Crystal, Symmetry, Method, Remark, Result
Ag2CdGeS3Se, Cm, DFT-r2SCAN, -, Debye temperature from elastic constants 207.2 K
YPd₅Al₄, "P4/mmm, no. 123", HISS, doubtful, DOS near E_F (about ±0.2 eV) 0.295 states/eV per atom